Simulation summary

perovskite compound BaSnO$_{3}$, (111) film at 0% biaxial strain, space group Pm-3m; r2SCAN+rVV10 (remark: not checked against measurements); mean bond length of Ba 2.914 Å; shortest bond of Ba 2.914 Å; effective coordination number of Ba 12.0; largest displacement of Ba from its ideal site 0.00 Å; mean bond length of Sn 2.060 Å; shortest bond of Sn 2.060 Å